According to r²SCAN, the (010) facet of CdZn₃Te₄ [Cm, monoclinic] (thickness t = 4.4 Å) has an electron affinity χ of 2.90 eV.